First-principles data

When Y₄Sn₅Ge (C2/m) is calculated with r2SCAN, the density is 6.395 g/cm³, the mean distance to the nearest neighbour is 2.998 Å, the lattice constant a is 8.367 Å, the lattice constant b is 8.774 Å, the lattice constant c is 8.311 Å and the β of the conventional cell is 119.6 °.